We ran PBE on HfMoZrTi2N5 in Cm (remark: doubtful: it includes the strain energy of another functional's geometry) and found that its formation energy referenced to the C2/m phases of Hf₂ZrTi₂N₅ and Mo₂ZrTi₂N₅ is -4.940 meV per atom.